DFT results

| formula | symmetry | method | net magnetic moment μ [μB per atom] |
|---|---|---|---|
| triclinic Li3Fe2TiO6 | P-1 | r²SCAN+U | 0.00 |
| ZnCoTi(PO4)3 | R3c | r²SCAN+U | 0.00 |
| cubic Cr3RhN | Pm-3m | DFT (r2SCAN) | 0.00 |
| Th6Mn23-type Yb6Fe23 | Fm-3m | DFT (r2SCAN) | 2.05 |